Computed values

| Crystal | Space group | System | Theory | Result |
|---|---|---|---|---|
| Cu7In6 | R-3m | (10-11) surface, 8.9 Å film | DFT-HSE06 | DOS near E_F (about ±0.2 eV) 0.243 states/eV per atom |
| hexagonal PtSbSr | P-6m2, No. 187 | - | DFT-PBEsol | DOS near E_F (about ±0.2 eV) 0.480 states/eV per atom; avg. Fermi velocity v_F 6.188 10⁵ m/s |